When the (100) facet of intermetallic Ni2TiIn (space group Fm-3m) (terminated by 2 Ni over TiIn) is calculated with r2SCAN, the workfunction is 4.51 eV. We ran r2SCAN on the (001) facet of niobium cobalt silicide (Nb2CoSi2) (space group Immm) (terminated by Nb over CoSi2) and found that its workfunction is 2.88 eV.